First-principles data

We ran r²SCAN+U on TlVTeO6 (Cc) and found that its V/N is 14.0 Å³ per atom.